Simulation summary

Q: What does r2SCAN+rVV10 give for the etch step (*O)2Si(OH)2 + HCl(g) + H2O(g) → (*O)2SiCl(OH) + H2O(g) + H2O(g) (HCl replacing OH, with H2O as the proton's relay) on α-quartz SiO2(0001) with a geminal silanol density of 9.7 × 10^14 OH/cm² (1.44 nm² supercell) (remark: this method missed its lab check on barriers; a higher saddle may lie on the way; the saddle covers only a later part of the step; the saddle covers only part of the step)?
A: The reverse barrier (from the adsorbed products) is 0.51 eV.